Simulation summary

Compound, Symmetry, System, Method, Result
PbNa₂Cl₄, "Cmmm, No. 65", -, DD-RSH-CAM, calculated smallest direct gap 6.339 eV
Ga₄BAs₅, "I4̄m2, No. 119", "ε_[100] = +2%, uniaxial", HSE06, calculated smallest direct gap 1.045 eV; strain energy per atom 3.460 meV atom⁻¹; uniaxial tensile stress (negative in compression) 2.619 GPa